Calculated properties

[TASK on r²SCAN geometries] W_Sn-doped Zn2SnO4 (P4122) at 25% site fraction, 3.1×10²¹ W/cm³, periodic dopants in charge state q = 0, undoped lattice parameters from r2SCAN, w/o SOC (remark: not checked against measurements): mean energy of the majority-spin W d level in the conduction band above the valence band edge = 3.80 eV, bottom of the majority-spin W d level in the conduction band, above the valence band edge = 3.55 eV, top of the majority-spin W d level in the conduction band above the valence band edge = 4.04 eV, majority-spin CB W d level occupation = 0.0 %, percentage of the majority-spin W d level in the conduction band residing on W = 75 %
[TASK on r²SCAN geometries] R3m-structured InGaZnO4 with 4.9×10²⁰ W atoms per cubic centimeter in place of 4% of its In atoms, Ga and Zn each in their own layers, supercell of neutral dopants, lattice constants from undoped r2SCAN, 3m dopant site, SOC not included (remark: not checked against measurements; dopant states pin the Fermi level, so the carrier count is an estimate): mean energy of the majority-spin W d level in the conduction band above the valence band edge = 2.94 eV, bottom of the majority-spin W d level in the conduction band, above the valence band edge = 2.62 eV, top of the majority-spin W d level in the conduction band above the valence band edge = 3.04 eV, majority-spin CB W d level occupation = 88 %, percentage of the majority-spin W d level in the conduction band residing on W = 75 %